First-principles data

Compound & Symmetry & Case & Method & Remark & E_form [eV/atom] & expt. \\
\hline
ScHfIn4 & No. 216 & - & PET-OMAD-S (machine-learned potential) & - & -0.05 & - \\
RbBrF2 & No. 166 & - & vdW-DF-cx & - & -2.01 & - \\
Ag3In2 & No. 164 & - & LDA & - & -0.01 & - \\
SrZn5Te6 & C2/m & - & r2SCAN & - & -0.49 & - \\
PbZn4S3Se2 & No. 44 & - & HSE06 & - & -0.77 & - \\
LaPt & No. 194 & - & RPA@r2SCAN & doubtful: it includes the strain energy of another functional's geometry & -1.05 & LaPt (Cmcm): formation enthalpy = -199 kJ/mol (298 K, high temperature calorimetry) \\
MnAgGa2Te4 & No. 121 & - & HSE06 & - & -0.39 & - \\
Na2LaScTe4 & No. 10 & - & WC & doubtful: it includes the strain energy of another functional's geometry & -1.27 & - \\
Cs2CrOBr5 & I4mm & - & BEEF-vdW & doubtful: it includes the strain energy of another functional's geometry & -1.46 & - \\
Cd4SSe2Te & No. 121 & - & HSE06 & - & -0.70 & - \\
CsCl-type CoFe & - & - & mBEEF & - & -0.27 & - \\
Co2AlSi2 & No. 164 & - & RPA@r2SCAN & - & -0.38 & - \\
Ga3B5N6As2 & Pmm2 & - & MS-B86bl & doubtful: it includes the strain energy of another functional's geometry & 0.13 & - \\
NbWRuNi5 & No. 25 & - & PBEsol & - & -0.13 & - \\
HfZrNiCo & F-43m & - & r2SCAN+rVV10 & doubtful: a missing or small moment may come from starting with too little spin, or none & -0.28 & - \\
ScTi2CrO6 & R3 & - & MS0 & doubtful: it includes the strain energy of another functional's geometry & -3.08 & - \\
V7Rh6 & No. 166 & - & SevenNet-0 (machine-learned potential) & - & -0.21 & - \\
NiAs-type niobium(II) sulfide & No. 194 & starting from the NiAs-type structure & LDA & - & -1.24 & - \\
Cu9InSn2 & No. 187 & - & PET-OMat-S (machine-learned potential) & - & 0.27 & - \\
Hf3ZrFe8 & No. 160 & - & PBEsol & - & -0.35 & - \\
Rb2ZnGeSe4 & No. 132 & - & PBEsol+D3(BJ) & doubtful: it includes the strain energy of another functional's geometry & -0.68 & - \\
YAl2B5N8 & No. 156 & - & rVV10 & - & -0.33 & - \\
CoZr4N5 & No. 87 & - & HSE06 & not the ground state & -1.55 & - \\
LiVPtZn & No. 216 & - & TM & - & -0.33 & - \\